DFT results

Q: What does hybrid DFT (HSE06) give for orthorhombic ScNaK2O3 (Cmme)?
A: The theoretical direct gap Eg^dir is 4.34 eV and the bandgap calculated with spin–orbit coupling (SOC) is 4.25 eV.

Task: estimate the DFT (r2SCAN) result for orthorhombic SnNi4As3 (Imm2).
Answer: atomic volume 15 A^3/atom

Q: What does r2SCAN+rVV10 give for Sr2Y2Bi2P (I4/mmm)?
A: The plasma frequency ωp is 2.39 eV, the root mean square (RMS) electron velocity on the Fermi surface is 3.40 ×10⁵ m/s, the electrical resistivity times electron MFP is 33.0 ×10⁻¹⁶ Ω m², the smallest intraband plasma frequency is 0.98 eV, the max. plasma freq. is 2.84 eV and the ρλ product along the best axis is 23.8 ×10⁻¹⁶ Ω m².

Q: What does DFT (r2SCAN) give for tetragonal Fe5TaZr4 (P4/mmm)?
A: The Zr 4d projected DOS at the Fermi level (states/eV per Zr atom) is 0.35, the Ta 5d projected DOS at the Fermi level (states/eV per Ta atom) is 0.54 and the Fe 3d projected DOS at the Fermi level (states/eV per Fe atom) is 0.37.